[r2SCAN] ZnInAlS4 (space group I-4): static dielectric constant = 8.3
[r2SCAN] KCuZrTe3(001) surface (space group Cmcm) (remark: perhaps lowered by a distortion): surface energy σ = 0.25 J m-2
[r²SCAN+rVV10] LiPb3O6(0001) surface (space group R3): surface energy σ = 0.24 J m-2
[r2SCAN] Co7Ni (space group Fm-3m): ρ = 9.09 g/cm3, energy relative to competing phases = 17 meV atom⁻¹, cohesive energy (E_coh) = 4.71 eV atom⁻¹, total density of states (TDOS) at EF = 0.77 per eV per atom
[r2SCAN] wurtzite BeO: ΔHf = -2.98 eV atom⁻¹ [experiment: formation enthalpy -145.4 kcal/mol (α, 298 K)]
[r²SCAN, from the optical spectrum] YFe5B2 (space group Immm): intraband plasma energy ħω_p = 4.10 eV
[r2SCAN] orthorhombic BaNb2O6 (space group C222_1): r2SCAN Boltzmann-transport lattice thermal conductivity κl along the best-conducting direction at 300 K = 2.25 W m⁻¹ K⁻¹
[r2SCAN] Li4YAs2 (space group R-3m): net magnetic moment μ = 0.00 μB per atom
[HSE06+D3] Sn2WO5 (space group P2_1/c): volume per atom = 16.2 Å3/atom
[r2SCAN] Sr2MnGaO5 (space group Ima2): ρ = 5.27 g/cm3, energy relative to competing phases = 1 meV atom⁻¹, cohesive energy (E_coh) = 5.27 eV atom⁻¹
[r2SCAN] CaZrTeO6 (space group P312): volume per atom = 13.7 Å3/atom
[r²SCAN+rVV10] TlSn2Se3(11-23) surface (space group P-3m1) (remark: perhaps lowered by a distortion): surface energy σ = 0.33 J m-2
[r2SCAN] Ca3VO6 (space group Cmc21): volume per atom = 14.1 Å3/atom
[HSE06+D3] IrTe6Br3 (space group R-3c): calculated VBM–CBM gap = 1.68 eV
[phonons alone in r²SCAN, at 300 K] ordered Hf0.5Zr0.5N (space group R-3m): r2SCAN electron mean free path at 300 K = 4.3 nm
[DD-r²SCANH with spin-orbit coupling] CsGa3(SeO3)2F6 (space group P6_3mc): calculated VBM–CBM gap = 9.13 eV